formula & space group & system & theory & theoretical band gap [eV] \\
\hline
InScN2 & C2/m, No. 12 & +1.6% uniaxial strain along [001] & TPSS & 1.06 \\